DFT results

Compound	Case	Theory	Remark	⁷¹Ga NMR quadrupolar coupling parameter C_Q [MHz]
a-InGaZnO₄ at a low density of 4.75 g/cm³	Ga atom (bonded to 4 O; 3.79 Å from the defect) at interstitial H (charge -1; as a hydroxyl; nearest metals Ga at 2.6 Å, In at 2.9 Å, In at 3.0 Å, Ga at 3.8 Å and Zn at 3.8 Å)	LAK on r2SCAN geometries	such values missed their lab check; a learned potential made the glass; metals trap two of the electrons, and in HSE06 such forms are almost never as stable as charge +1	20.6